- tetragonal KMnF₃ (space group I4/mcm, tetragonal), uniaxial [001] strain of +3%, laterally clamped: PET-OMat-S+D3(BJ) (machine-learned potential) (remark: not the ground state) ΔE vs. the undeformed cell 4.564 meV atom⁻¹, uniaxial stress (tension positive) 3.077 GPa
- tetragonal Cu₂CdGeSe₄, -1% (001) biaxial strain: PET-OMat-S (machine-learned potential) V/N 23.7 Å³ per atom
- SiC (space group P-4m2, tetragonal): DFT-HSE06 DOS near EF (about ±0.2 eV) 0.174 states/eV per atom
- BaSn3O4 (space group P-62c): DFT-PBEsol elastic constant C13 21.19 GPa, elastic constant C33 128.8 GPa, elastic constant C44 32.36 GPa, Poisson's ratio (Hill) 0.276, polycrystalline longitudinal elastic wave velocity vl 3.409 km s⁻¹, aggregate shear-wave velocity VS 1.895 km s⁻¹
- ScMnGe (space group P-62m): DFT-PBEsol DOS near EF (about ±0.2 eV) 0.515 states/eV per atom, spin polarization near EF -22.09 %, Voigt–Reuss–Hill shear modulus 76.86 GPa, VRH-averaged elastic modulus E 190.5 GPa, elastic constant C11 230.2 GPa, elastic constant C12 66.35 GPa
- CoPd₄In₅ (space group P4/mmm, tetragonal): DFT-r2SCAN (remark: doubtful: it includes the strain energy of another functional's geometry) enthalpy of formation -0.41 eV per atom
- ordered SiS₀.₅Se₁.₅ (space group Cm, monoclinic): HSEsol calculated band gap 3.10 eV
- Ba₂Au₆SiGe (space group P4mm, tetragonal), P = 2 GPa: DFT-PBEsol V/N 21.7 Å³ per atom
- Sc₃Sn (space group Pm-3m, cubic): vdW-DF-C09 enthalpy of formation -0.48 eV per atom
- Cr₄NbGa₃ (space group I4/mmm, tetragonal): DFT-r2SCAN DOS near EF (about ±0.2 eV) 0.296 states/eV per atom, spin polarization near EF -49.81 %, maximum local spin moment 2.745 μB
- ordered Cs₁.₅Na₁.₅As (space group P3m1, trigonal): DFT-HSE06 enthalpy of formation -0.36 eV per atom
- AgAl₃ (space group P6₃/mmc, hexagonal): SevenNet-l3i5 (machine-learned potential) V/N 18.1 Å³ per atom
- KPbTa₂O₆ (space group Fm-3m, cubic), under uniaxial strain of -1% in the [110] direction: DFT-r2SCAN DOS near EF (about ±0.2 eV) 0.239 states/eV per atom, ΔE vs. the undeformed cell 0.982 meV atom⁻¹, uniaxial stress (tension positive) -2.216 GPa
- Mn₃Fe₃PdNi (space group C2/m, monoclinic): DFT-PBEsol a 5.835 Å, lattice constant b 8.062 Å, cell parameter along the c axis 4.992 Å, density ρ 8.666 g/cc, average nearest-neighbour interatomic distance 2.488 Å
- HfZrNi₂Au (space group Cmmm, orthorhombic): DFT-r2SCAN V/N 16.0 Å³ per atom
- Al₈PAs₅Sb₂ (space group R3m, rhombohedral), +1% (11-20) biaxial strain: DFT-PBEsol ΔE vs. the undeformed cell 2.016 meV atom⁻¹, mean in-plane stress (negative in compression) 1.369 GPa
- Zn₂Si₂PSb₂As (space group P1, triclinic): DFT-HSE06 calculated band gap 1.11 eV
- MgTiN₂ (space group Pnma, orthorhombic): DFT-PBEsol electron band mass 0.66 m_e
- LiCa₂AgCl₆ (space group R3, rhombohedral), P = 0.5 GPa: N12 median of the optical transition energies 9.102 eV
- Mo₃S₅Se (space group P3m1, trigonal): GFN1-xTB (tight binding) (remark: doubtful: it relaxed to a cell whose proportions differ from the given one's by over 8%) elastic constant C13 11.51 GPa, elastic constant C33 74.48 GPa, elastic constant C44 9.31 GPa, Poisson's ratio (Hill) 0.281
- TiGa₇ (space group Fm-3m, cubic): DFT-r2SCAN K0 81 GPa
- PdSe₂F₂ (space group P-1, triclinic): DFT (LDA) calculated lowest direct band-gap energy E_dir 0.358 eV
- Ti2CN (space group P-3m1), P-3m1 order with 33% unlike pairs: TPSS DOS near EF (about ±0.4 eV) 0.321 states/eV per atom
- Fe₃Co₂Ni₇ (space group C2, monoclinic), under biaxial strain of +2% in the (001) plane, other dimensions fixed: DFT-PBEsol DOS near EF (about ±0.4 eV) 0.862 states/eV per atom, spin polarization near EF -53.55 %, maximum local spin moment 2.810 μB, ΔE vs. the undeformed cell 13.38 meV atom⁻¹, mean in-plane stress (negative in compression) 9.530 GPa